| Crystal | Space group | Method | Cell volume per atom [Å^3/atom] |
|---|---|---|---|
| O4 Si1 Ti1 | No. 5 | SevenNet-l3i5 (machine-learned potential) | 19.1 |